DFT-r2SCAN predicts that YSc2In3Te6 in C2/m has a formation energy of -1.06 eV per atom.